Calculated properties

HSE06 run on ScNiAs (F-43m), temperature: 300 finished: lattice thermal conductivity along c at 300 K by the Boltzmann equation in HSE06 = 17.21 W/(m K), rise in the lattice thermal conductivity in HSE06 at 300 K with one isotope of each element = 3.7 %
r2SCAN+rVV10 run on Ge5P12Se5 (P21/m) finished: formation energy = -0.04 eV/atom
r2SCAN+rVV10 run on (10-2)-oriented In4GaN5 surface (P21) finished: ionization potential = 5.33 eV
Boltzmann equation in r2SCAN+rVV10, with Cl's mass set to 126.9 run on Bi2O2ICl (Pmma), temperature: 300, mass of: Cl, mass: 126.9 finished: mean lattice thermal conductivity at 300 K by the Boltzmann equation in r2SCAN, with one element's mass changed = 2.73 W/(m K), lattice thermal conductivity in its best direction at 300 K by the Boltzmann equation in r2SCAN, with one element's mass changed = 3.97 W/(m K), lattice thermal conductivity in its worst direction at 300 K by the Boltzmann equation in r2SCAN, with one element's mass changed = 0.38 W/(m K), ratio of the best direction's lattice thermal conductivity to the worst's at 300 K by the Boltzmann equation in r2SCAN, with one element's mass changed = 10.32, mean lattice thermal conductivity with one isotope of each element at 300 K by the Boltzmann equation in r2SCAN, with one element's mass changed = 2.74 W/(m K), mean width of the phonons, as a share of their frequency, at 300 K by the Boltzmann equation in r2SCAN, with one element's mass changed = 3.90 %
Eliashberg theory (on r2SCAN's linear response, with PBEsol's spin-orbit correction) run on TiTaVC3 (P3m1), spin-orbit: if heavy finished: coherence length without defects in r2SCAN, with any correction for spin-orbit coupling = 48 nm, spread of the superconducting gap over the Fermi surface in r2SCAN, with any correction for spin-orbit coupling = 32 %, product of λ and the phonons' mean square energy in r2SCAN, with any correction for spin-orbit coupling = 1157 meV²
HSE06 run on La3VO6 (Cmc21), temperature: 300 (remark: without scattering by spins) finished: lattice thermal conductivity in its best direction at 300 K by the Boltzmann equation in HSE06 = 2.99 W/(m K), mean lattice thermal conductivity with one isotope of each element at 300 K by the Boltzmann equation in HSE06 = 2.31 W/(m K), lattice thermal conductivity along a at 300 K by the Boltzmann equation in HSE06 = 2.20 W/(m K), lattice thermal conductivity along b at 300 K by the Boltzmann equation in HSE06 = 1.74 W/(m K), lattice thermal conductivity along c at 300 K by the Boltzmann equation in HSE06 = 2.99 W/(m K)
r2SCAN run on Tl3VSe4 (Pnma) finished: bulk modulus = 15 GPa
phonons alone in r2SCAN, at 300 K run on Sc2NiCu (Fm-3m) finished: mean free path of electrons at 300 K in r2SCAN = 5.3 nm